DFT results

At the transition-state theory on optB88-vdW//r2SCAN+rVV10 (no better than guessing on published processes) level, the initial uptake of tetrakis(tert-butoxo)hafnium with no inhibitor on bare Cu(111) versus amorphous Si2N2O with 1.7 NH2, 3.4 OH and 3.4 NH per nm² (precursor partial pressure 10 Pa) (remark: r2SCAN+rVV10 missed its lab check on sticking probabilities; first steps on ideal surfaces, not a film's selectivity; one patch of a glass that a learned potential made; the slab has a lower form; this approach missed its lab check on selectivity) shows a log10 of the uptake rate on Cu(111) over that on Si2N2O (150 °C) of -0.5.